Q: What does r2SCAN give for sulfur on the arsenic site (S_As) in monoclinic Cs2In2As2O (C2/m) (site fraction 1/8)?
A: The calculated largest gap near EF is 1.065 eV and the calculated electronic gap between occupied and empty levels is 0.000 eV.

Q: What does PET-OMat-S (machine-learned potential) give for silicon on the phosphorus site (Si_P) in lacroixite (NaAlPO4F) (site fraction 1/4)?
A: The ΔE_sub is 1.03 eV.

Task: estimate the PBEsol result for baddeleyite-type TaNO(110) surface (film 7.0 angstroms in thickness).
Answer: surface energy γ 1.81 J/m2

Q: What does AM05 give for potassium on the silver site (K_Ag) (8-fold site) in triclinic Ag2CuAsO4 (P1) (site fraction 1/10)?
A: The calculated largest gap near EF is 0.377 eV and the calculated electronic gap between occupied and empty levels is 0.377 eV.